Calculated properties

O-precovered Ru(0001) (0.25 ML, hcp sites, 2×2), N atom (bonded to 3 C, and to Ru of the surface; one of 2 alike) of intact adsorbed 1,3-dimethylimidazol-2-ylidene, coverage = 0.99/nm2
functional: RPBE ΔSCF on r2SCAN+rVV10 geometries
remark: its lab check passed, but had no case like this; a bond of the surface opens
BE(N 1s) relative to the Fermi edge with single-line experimental calibration: 400.52 eV

β-Si3N4(0001) termination carrying 6.0 NH2 + 6.0 NH per nm², surface N atom (bonded to 2 Si, and to Al of the adsorbate; 1.4 Å below the adsorbate-free surface's top heavy atom) beside the adsorbed product of the step N-H* + AlEt3 → N-AlEt2* + C2H6, coverage = 0.67/nm2
functional: r2SCAN ΔSCF on r2SCAN+rVV10 geometries
remark: its lab check passed, but had no case like this; the product may have lower forms
N 1s core-electron binding energy (CEBE) from the adsorbate-free substrate's vacuum level on a scale anchored to one measured line: 399.82 eV
ΔBE(N 1s) vs. the substrate peak: -0.60 eV
initial-state part of BE(N 1s) − BE(substrate N 1s): -0.62 eV
final-state component of the N 1s CLS (referenced to the substrate line): 0.02 eV

α-quartz SiO2(0001) surface at a geminal hydroxyl coverage of 9.7 nm⁻², N atom (in C12H31N4W; bonded to C and W; N-C 1.45 Å, N-W 1.76 Å) of reacted W(NtBu)2(NMe2)2 (turned into C12H31N4W (with H from the slab, on O)), coverage = 0.70/nm2
functional: PBEsol ΔSCF on r2SCAN+rVV10 geometries
remark: its lab check passed, but had no case like this; other products may be lower
N 1s core-electron binding energy (CEBE) from the adsorbate-free substrate's vacuum level on a scale anchored to one measured line: 402.81 eV

(2×1)-reconstructed Si0.5Ge0.5(100) with each dimer atom capped by a single H, N atom (in C6H18HfN3; bonded to 2 C and Hf; one of 3 alike) of the adsorbed product of the step Si-H* + Hf(NMe2)4 → Si-Hf(NMe2)3* + HNMe2, coverage = 0.82/nm2
functional: r2SCAN ΔSCF on r2SCAN+rVV10 geometries
remark: its lab check passed, but had no case like this; one random arrangement of the alloy; the product may have lower forms
N 1s core-electron binding energy (CEBE) from the adsorbate-free substrate's vacuum level on a scale anchored to one measured line: 402.84 eV

hydroxylated monoclinic HfO2(-111), with 2.3 terminal OH and 2.3 bridging OH per nm², N atom (bonded to 2 C and Ta; one of 5 alike) of intact adsorbed Ta(NMe2)5, coverage 0.76 per nm²
functional: r2SCAN ΔSCF on r2SCAN+rVV10 geometries
remark: its lab check passed, but had no case like this; at best metastable, as a reacted form is lower
N 1s core-electron binding energy (CEBE) from the adsorbate-free substrate's vacuum level on a scale anchored to one measured line: 402.15 eV

distorted cubic TaN(100) without adsorbates, surface N atom (bonded to Ta, and to C of the adsorbate; 1.6 Å above the adsorbate-free surface's top heavy atom) beside reacted CO (turned into CNO (with N from the slab, on Ta)), coverage = 0.65/nm2
functional: PBEsol ΔSCF on r2SCAN+rVV10 geometries
remark: its lab check passed, but had no case like this; the thin slab distorts; the surface is metastable, as it has a lower form; includes a rearrangement of the slab; the slab is probably too thin, so it may be 0.4 eV off; other products may be lower
BE(N 1s) relative to the Fermi edge with single-line experimental calibration: 398.68 eV
ΔBE(N 1s) vs. the substrate peak: 0.04 eV

bare Si(100), with buckled dimers (p(2×2)), N atom (in C2H6N; bonded to 2 C, and to Si of the surface) of reacted Ta(NMe2)5 (split into C6H18N3Ta (on Si) and 2 × C2H6N (on Si)), coverage 0.85 per nm²
functional: r2SCAN ΔSCF on r2SCAN+rVV10 geometries
remark: its lab check passed, but had no case like this; other products may be lower
N 1s core-electron binding energy (CEBE) from the adsorbate-free substrate's vacuum level on a scale anchored to one measured line: 403.43 eV

clean α-Al2O3(0001), N atom (bonded to C and W, and to Al of the surface) of intact adsorbed W(NtBu)2(NMe2)2, coverage = 0.73/nm2
functional: HSE06 ΔSCF on r2SCAN+rVV10 geometries
remark: its lab check passed, but had no case like this
N 1s core-electron binding energy (CEBE) from the adsorbate-free substrate's vacuum level on a scale anchored to one measured line: 402.96 eV

hydroxyl-covered anatase TiO2(001) with a terminal OH density of 4.7 × 10¹⁴ cm⁻², N atom (in C6H19N2Si, which has no bond to the surface; bonded to 2 C and Si) of reacted SiMe2(NMe2)2 (turned into C6H19N2Si (with H from the slab, with no bond to the surface)), coverage = 0.78/nm2
functional: PBEsol ΔSCF on r2SCAN+rVV10 geometries
remark: its lab check passed, but had no case like this; the real surface's full reconstruction is left out; other products may be lower
N 1s core-electron binding energy (CEBE) from the adsorbate-free substrate's vacuum level on a scale anchored to one measured line: 404.75 eV

pristine CoSi2(111) terminated by a complete Si–Co–Si triple layer, N atom (bonded to H and 2 C, and to Si of the surface) of intact adsorbed HNEt2, coverage = 0.91/nm2
functional: PBEsol ΔSCF on r2SCAN+rVV10 geometries
remark: its lab check passed, but had no case like this
BE(N 1s) relative to the Fermi edge with single-line experimental calibration: 400.55 eV

(10-10) surface of AlN with one NH2 group bound to each outermost aluminum atom and one hydrogen atom to each outermost nitrogen atom, surface N atom (bonded to H and Al, and to Hf of the adsorbate; 0.1 Å above the adsorbate-free surface's top heavy atom) beside the adsorbed product of the step N-H* + N-Hf(NH2)3* → (N)2Hf(NH2)2* + NH3 (earlier: HfCl4 binds at N-H and loses Cl as HCl, then NH3 replaces the grafted group's Cl with NH2, releasing HCl (three times)), coverage = 1.08/nm2
functional: PBEsol ΔSCF on r2SCAN+rVV10 geometries
remark: its lab check passed, but had no case like this; the product may have lower forms
N 1s core-electron binding energy (CEBE) from the adsorbate-free substrate's vacuum level on a scale anchored to one measured line: 400.84 eV
ΔBE(N 1s) vs. the substrate peak: -0.11 eV